formula  space group  system  functional  remark  result
carbon  Fd-3m, no. 227  Cu_C center, defect charge -1, spin magnetic moment 2 μB  DFT-r2SCAN  rough, as its spin state depends on the k-points  nearest-neighbor Cu–C distance 1.76 Å; bond-stretching force constant k between Cu and its nearest C neighbor 24.4 eV/Å²; 2nd shortest Cu-C interatomic distance around Cu 1.76 Å; radial Cu–C force constant kr (2nd closest neighbouring C atom) 23.1 eV/Å²; interatomic distance r(Cu–C) to the 3rd through 4th closest C atoms 1.80 Å; Cu–C stretching force constant for the 3rd to 4th nearest C atoms 18.1 eV/Å²
3C-SiC  F-43m  interstitial Cu, charge +1  DFT-PBEsol  -  copper–carbon distance for the 4 closest carbon neighbors 1.96 Å; Cu–C stretching force constant for the 4 nearest C neighbors 9.4 eV/Å²; copper–silicon distance for the 6 closest silicon neighbors 2.30 Å; Cu–Si stretching force constant for the 6 nearest Si neighbors 5.8 eV/Å²